Computed values

HSE run on MgAu8Al2 (C2/m) finished: calculated band gap = 0.00 eV
GGA-PBEsol run on ordered Cd₀.₃Hg₀.₁Zn₀.₆S (No. 6) finished: calculated band gap = 1.05 eV
DD-RSH-CAM run on hexagonal ZnS, point defect Ca_Zn, 1-in-18 replacement finished: calculated widest gap near the Fermi level = 4.178 eV, calculated gap between filled and empty levels = 4.178 eV; vs lab value: undoped ZnS (2H, P63mc): band gap = 3.91 eV (2 K, gap at Gamma)
r²SCAN run on Mg3HfNi4 (P4/mmm) finished: lattice constant a = 3.112 Å, lattice constant c = 11.94 Å, density = 6.984 g/cm³, mean distance to the nearest neighbour = 2.640 Å, shortest distance between two atoms = 2.634 Å
HSE run on NaBC(11-20) slab (No. 194), slab thickness = 4.2 Å finished: electron affinity = 2.12 eV
HSE run on Fe₂Hf₃Si₄ (No. 12) (remark: doubtful: it includes the strain energy of another functional's geometry) finished: energy of formation = -0.48 eV/atom
optB88-vdW run on SrCa₂Zn₂, thin (100)-oriented layer, ca. 9 Å thick, in the ordered crystal's own setting finished: calculated band gap = 0.00 eV
r²SCAN run on VNiGe (P21/m), (001) surface, 6.7 Å film finished: work function = 4.65 eV
HSE run on Sc₂Mn₃Zn₄ (No. 69) finished: volume = 14.5 Å³/atom
HSE run on NiBi₂O₆(001) slab (No. 136), slab thickness = 19.5 Å (remark: doubtful) finished: work function = 5.75 eV
GGA-PBEsol run on CsCuCdSe₂ (No. 67), point defect I_Se, 1-in-12 replacement (remark: doubtful: the moment doesn't fit the electron count, so bands are partly filled on this k-mesh) finished: calculated widest gap near the Fermi level = 0.626 eV, calculated gap between filled and empty levels = 0.000 eV
HSE run on Sr₄SbP₂ (No. 122) finished: density of states within about 0.4 eV of the Fermi level = 0.658 states/eV per atom